amorphous InGaZnO4, O atom (neighbours Ga at 1.82 Å (which has 5 O), In at 2.03 Å (6 O), Zn at 2.25 Å (5 O)), defect-free, quenched sample 5, 1 eV broadening, energy scale calibrated to ZnO's measured peak
functional: r2SCAN with a full core hole
remark: not checked against measurements; a learned potential made the glass
O K-edge absorption cross section at the 1st of 2 peaks: 1.09 Mb
peak absorption cross section at the oxygen K edge (2nd peak out of 2): 0.72 Mb

cubic TiN (space group Fm-3m), compression ∥ [110], all other σij = 0
functional: PBEsol
remark: past the first instability in r2SCAN
true compressive stress at 20% compression: 121.3 GPa
true compressive stress at 22% compression: 127.6 GPa
true compressive stress at 24% compression: 131.9 GPa
true compressive stress at 25% compression: 134.3 GPa
true compressive stress at 26% compression: 132.3 GPa
true compressive stress at 26.5% compression: 129.1 GPa

amorphous In-Ga oxide (In:Ga = 1:1), 36 In atoms, defect-free, quenched sample 4
functional: r2SCAN
remark: such values missed their lab check, which had only other elements; a learned potential made the glass
absolute indium-115 quadrupolar coupling C_Q averaged over all indium atoms: 217 MHz
average absolute nuclear quadrupole coupling constant (C_Q) of ¹¹⁵In for the 16 sites with 5-fold oxygen coordination: 226 MHz
average absolute nuclear quadrupole coupling constant (C_Q) of ¹¹⁵In for the 15 sites with 6-fold oxygen coordination: 204 MHz
average absolute nuclear quadrupole coupling constant (C_Q) of ¹¹⁵In for the 3 sites with 7-fold oxygen coordination: 160 MHz

surface reaction HCOOH_ads → HCOO_ads + H_ads on Ru(0001) with 9.8 × 10¹⁴ cm⁻² of preadsorbed CO, slab cell with a surface area of 1.02 nm²
functional: harmonic transition-state theory on RPBE//rev-vdW-DF2
log10(kf/s⁻¹) at 200 °C: 3.5
log10(kf/s⁻¹) at 300 °C: 5.1
log10(kf/s⁻¹) at 400 °C: 6.2
log10 of the backward rate constant in site⁻¹ s⁻¹ at 300 °C and unit coverages: 5.0